Simulation summary

NaSiH (space group No. 11) was studied in DFT-r2SCAN (remark: without LO-TO splitting), where its highest phonon wavenumber at q = 0 (without LO–TO splitting) equals 1881 cm⁻¹. Pt3Ag (space group No. 65) was studied in DFT (LDA) (remark: without LO-TO splitting), where its highest phonon wavenumber at q = 0 (without LO–TO splitting) equals 227 cm⁻¹. CuAl3As2Te2 (space group P-4m2) (on the lattice of CuGa3As2Te2) was studied in DFT-HSE06 (remark: without LO-TO splitting), where its highest phonon wavenumber at q = 0 (without LO–TO splitting) equals 382 cm⁻¹. Within DFT (LDA), BeCdSn2As4 (space group I-4) (remark: without LO-TO splitting) is found to have a highest phonon wavenumber at q = 0 (without LO–TO splitting) of 506 cm⁻¹. Within B3LYP+SOC, tetragonal Ag2CdI4 (space group No. 121) (remark: without LO-TO splitting) is found to have a highest phonon wavenumber at q = 0 (without LO–TO splitting) of 129 cm⁻¹. CuScS2 (space group I-42d) was studied in DFT-HSE06 (remark: without LO-TO splitting), where its highest phonon wavenumber at q = 0 (without LO–TO splitting) equals 361 cm⁻¹. ZnTl2SiSe4 (space group I-42m) was studied in DFT-PBEsol (remark: without LO-TO splitting), where its highest phonon wavenumber at q = 0 (without LO–TO splitting) equals 401 cm⁻¹. Within DFT-r2SCAN, AlScN2 (space group C2/m) (-3% biaxial strain in the (100) plane) (remark: without LO-TO splitting) is found to have a highest phonon wavenumber at q = 0 (without LO–TO splitting) of 830 cm⁻¹. ordered AlP0.75As0.25 (space group No. 121) (uniaxial strain ∥ [001]: +2.4%) was studied in DFT-PBEsol (remark: without LO-TO splitting), where its highest phonon wavenumber at q = 0 (without LO–TO splitting) equals 426 cm⁻¹. LaAu4 (space group No. 139) was studied in DFT-PBEsol (remark: without LO-TO splitting), where its highest phonon wavenumber at q = 0 (without LO–TO splitting) equals 176 cm⁻¹. Os3As2 (space group No. 164) was studied in DFT-HSE06 (remark: without LO-TO splitting), where its highest phonon wavenumber at q = 0 (without LO–TO splitting) equals 289 cm⁻¹. CdZn5S4Te2 (space group No. 156) was studied in DFT-r2SCAN (remark: without LO-TO splitting), where its highest phonon wavenumber at q = 0 (without LO–TO splitting) equals 331 cm⁻¹.